First-principles data

Crystal, Space group, Case, Functional, Remark, Result, experiment
TaZr2Si3C6, "P3m1, No. 156", -, r2SCAN, "doubtful: the average over energy may be far from the value at the Fermi level itself, and can even change the other way", density of states within about 0.4 eV of the Fermi level 0.172 states/eV per atom, -
ZrTa4C5, "R-3m, No. 166", -, PET-MAD-S 1.6 (machine-learned potential), without LO-TO splitting, top optical phonon 639 cm-1, -
PdS2, "P-3m1, No. 164", -, PBE+D3(BJ), -, density 5.704 g/cm³; mean distance to the nearest neighbour 2.401 Å; lattice constant a 3.574 Å; lattice constant c 4.488 Å; shortest distance from Pd to another atom 2.401 Å, PdS2 (Pbca): density = 4.91 g/cm³
YSc2InN4, Pmm2, -1% biaxial strain in the (001) plane, rSCAN, -, mean electron mass 0.31 m_e, -